GGA-PBE predicts that In2 Lu3 Pt3 Sn1 in Amm2, #38 (remark: doubtful: the cell and its end members may not have kept one structure) has an energy of mixing from LuPtSn and LuPtIn in the P-62m structure of -6.288 meV/atom.